DFT results

[DFT-LDA] ThSi2-type Si2Y: DOS near EF (about ±0.2 eV) = 0.437 states/eV per atom
[r2SCAN+D3(BJ)-ATM] Ag3Sn [I4/mmm]: DOS near EF (about ±0.2 eV) = 0.270 states/eV per atom, mean Fermi velocity ⟨vF⟩ = 9.697 10⁵ m/s
[HSE] orthorhombic BaCaO6Sn2 [#31], sulfur-for-oxygen substitution (SO) (site 1 of 4), substitution level 1/24: calculated widest DOS gap near the Fermi level EF = 2.354 eV, calculated occupied-unoccupied gap = 2.354 eV
[HSE] In6Ga4Al2GeSb11 [Fmm2]: calculated widest DOS gap near the Fermi level EF = 0.353 eV, calculated occupied-unoccupied gap = 0.000 eV
[HISS] monoclinic S6Sn5 [#12], (010) slab, 16.9 Å thick film: electron affinity = 4.5 eV
[r²SCAN] orthorhombic C2Hf3N3Ti2 [#44], (010) slab, 8.9 Å thick film (remark: doubtful): DOS near EF (about ±0.2 eV) = 0.233 states/eV per atom
[r²SCAN] InGaAsSb [Cm], (010) surface, 10.8 Å film: electron affinity = 4.0 eV
[r²SCAN] trigonal CSc2 [#164], germanium-for-carbon substitution (GeC), 11.1% Ge-doped: unit-cell parameter a = 3.384 Å, unit cell dimension c = 5.700 Å, average distance from the dopant site to its 6 nearest neighbors = 2.558 Å, lattice volume change on a per-atom basis = 4.464 %
[r²SCAN] rhombohedral Br6KNaPb2 [#146], neutral lead vacancy (VPb) (site 2 of 2), 30-atom simulation cell: total spin moment per cell = 0.000 μ_B, highest spin magnetic moment among all atomic sites = 0.000 μ_B
[GGA-PBEsol] Ag2In2GeO6 [C2/m], N substituting for O (4-fold site), 1 in 18: energy of substitution = 3.9 eV
[DFT-LDA] orthorhombic CaCuMg [#57], (100) slab, 5.7 Å thick film: DOS near EF (about ±0.2 eV) = 0.740 states/eV per atom
[vdW-DF2] triclinic Au3GeSb [#2], (010) slab, 18.7 Å thick film (remark: doubtful): DOS near EF (about ±0.2 eV) = 0.384 states/eV per atom
[r²SCAN] monoclinic Ge3Mo5Si3Ti5 [#8], hafnium-for-titanium substitution (HfTi) (next to 2 Ge, 2 Mo, 3 Si and 4 Ti), substitution level 1/10: energy of substitution = 0.2 eV
[r²SCAN] tetragonal CrN5Ti2Zr2 [#139], (110) slab, 8.7 Å thick film: E_surf = 1.3 J/m^2
[HSE] WIrO6 [Fm-3m], Mo substituting for W, 1 in 4 (remark: doubtful: the cells may be in different spin or electronic states, so their differences needn't come from the stated change): energy of substitution = -0.1 eV
[rVV10] Zr2TaSe6 [P-1], Br substituting for Se (next to 2 Ta and 1 Zr), 1 in 24: DOS near EF (about ±0.4 eV) = 0.330 states/eV per atom
[HSEsol] LaAgCu [C2/m], (110) surface, 7.7 Å film (remark: doubtful: it includes the strain energy of another functional's geometry): E_surf = 1.3 J/m^2
[DFT-LDA] cubic In2La6O [#225]: DOS near EF (about ±0.4 eV) = 1.180 states/eV per atom
[SG4] L12 Rh3Ti, copper-for-rhodium substitution (CuRh), 4.17% Cu-doped: DOS near EF (about ±0.4 eV) = 0.867 states/eV per atom
[HSE] monoclinic NiPdSn4 [#14], (010) slab, 13.9 Å thick film: calculated bandgap = 0.0 eV
[BLYP] trigonal Ba3Nb2O9Sr [#164]: calculated widest DOS gap near the Fermi level EF = 3.066 eV, calculated occupied-unoccupied gap = 3.066 eV
[GGA-PBEsol] tetragonal PdSb3Zr2 [#115]: atomic volume = 22 Å^3/atom
[TM] hexagonal AuMg3 [#185]: DOS near EF (about ±0.4 eV) = 0.314 states/eV per atom
[HISS] monoclinic Cd4GeSe6 [#9], tellurium-for-selenium substitution (TeSe) (site 1 of 6), substitution level 1/24: calculated widest DOS gap near the Fermi level EF = 1.974 eV, calculated occupied-unoccupied gap = 1.974 eV [lab value: undoped Cd4GeSe6 (Cc): band gap = 1.77 eV (single crystal, direct, photocurrent quantum yield spectra)]